First-principles data

Q: What does GW (G₀W₀@PBE) give for CsAu3Se2 (P-3m1)?
A: The computed direct gap Eg,dir is 2.459 eV.

Q: What does DFT (r2SCAN) give for Ir₂NiAgAl₈ (C222) (remark: doubtful: it includes the strain energy of another functional's geometry)?
A: The formation enthalpy is -0.42 eV atom⁻¹.

Task: estimate the rev-vdW-DF2 result for NbWS2Te2 (P-6m2) (-1.2% biaxial strain in the (0001) plane).
Answer: density of electronic states g(E) within roughly 0.2 eV on either side of the Fermi level 0.659 states/eV per atom, elastic strain energy 3.170 meV/atom and average in-plane stress (tensile positive) -2.084 GPa

Task: estimate the rev-vdW-DF2 result for AlSb₂PTe₅ (P-3m1) (P-3m1 atomic arrangement with 33% mixed pairs).
Answer: density ρ 6.025 g/cc, average distance from each atom to its closest neighbor 2.949 Å, cell length a 4.222 Å and length of lattice vector c 33.54 Å

Task: estimate the DFT (PBEsol) result for ordered In₀.₅Ga₀.₅Sb (Cm) (remark: doubtful: it includes the strain energy of another functional's geometry).
Answer: energy relative to the Cm ordering with 39% unlike pairs 7.671 meV/atom

Task: estimate the DFT (PBEsol) result for CaTiPd₄P₄ (C2/m).
Answer: density of electronic states g(E) within roughly 0.2 eV on either side of the Fermi level 0.467 states/eV per atom

Task: estimate the hybrid DFT (HSE06) result for ZrS₂ (zirconium disulfide) (P4₂/nmc).
Answer: computed band gap 1.65 eV
In the lab, ZrS2 (phase not stated) shows a band gap of 1.7 eV (bulk).

Task: estimate the PBE+D3(BJ) result for Li₂PNbS₆ (R3) (+2% uniaxial strain parallel to [1-100]).
Answer: volume 19.7 Å³ per atom